Within r2SCAN, a manganese dopant on a scandium site in AlB2-type scandium diboride (1 in every 8 substituted) is found to have a lattice parameter a of 3.118 Å, a c of 3.490 Å, a doped-site bond distance d_avg, averaged over the 12 nearest neighbours of 2.488 Å and a change in cell volume per atom of -2.538 %. Within r2SCAN+D3(BJ), trigonal Hf2SnS3Se3 (P3m1, No. 156) is found to have a lattice parameter a of 3.704 Å and a c of 18.16 Å. Within r2SCAN+rVV10, monoclinic palladium diselenide (PdSe2) (P2_1/c, No. 14) is found to have a lattice parameter a of 4.176 Å, a length of lattice vector b of 5.723 Å, a c of 5.881 Å and a cell angle beta (conventional cell) of 110.7 deg. monoclinic USbAsO6 (Cm, No. 8) was studied in r2SCAN+D3(BJ), where its lattice parameter a equals 13.22 Å, its length of lattice vector b equals 3.983 Å, its c equals 5.004 Å, its crystallographic density D_x equals 6.862 g/cc, its average nearest-neighbor distance equals 1.862 Å and its cell angle beta (conventional cell) equals 103.0 deg.